DFT results

Zr6PdZn (I4/mmm) by anisotropic Eliashberg theory in r²SCAN → superconducting transition temperature from anisotropic Eliashberg theory in r2SCAN, including any correction for spin-orbit coupling 0.8 K